crystal	system	functional	remark	result
gaseous NiCl⁺	triplet, cation of: nickel monochloride	ωB97M-V//ωB97X-D3(BJ)	the singlet is spin-contaminated, so the true gap is probably about twice this	electronic energy of the singlet state with respect to the triplet state 0.55 eV
substitutional Cu on the W site in freestanding 2H-WS₂ monolayer	-	HSE06	not checked against measurements	E_form (neutral, vs. fcc Cu and bcc W) 6.19 eV